When Mo2Ge (I4/mcm) is calculated with r2SCAN, the bulk modulus K is 226 GPa. We ran r2SCAN on CrY2O5 (No. 62) and found that its magnetic moment per atom is 0.0 μ_B/atom. When GaCd2AsS2 (No. 156) is calculated with r²SCAN+rVV10, the atomic volume is 24 Å3/atom. When K2NaSbSeS3 (Cm) is calculated with DD-r²SCANH with spin-orbit coupling, the DD-r2SCANH minimum direct gap minus fundamental gap is 0.00 eV. We ran r2SCAN on the (001) surface of Fe2MgAs2 (No. 115) (remark: may be polar) and found that its surface energy per unit area is 1.1 J/m2. When the (100) surface of YAlTiO5 (C2/c) is calculated with r2SCAN, the ionization potential is 6.5 eV. We ran strained cells' stresses (r²SCAN) on AgInSiTe4 (I-4) (temperature: 900, bands: hse06, carriers: electrons, doping: 19) and found that its P-wave modulus (AMSET input) is 52 GPa. When VMg6O7 (No. 148) is calculated with r²SCAN+U, the maximum local moment m_max is 2.24 μB, the spontaneous magnetization is 0.00 T and the E(lowest non-FM order) − E(FM) is -3 meV per magnetic atom.